Computed values

With PBEsol, we obtain for Pb5SnS4Se2 [P-3m1, #164] (-1.2% biaxial strain parallel to (11-20)) (remark: doubtful: the gap is so narrow that the bands may be crossed or inverted) a theoretical direct gap Eg,dir of 0.132 eV.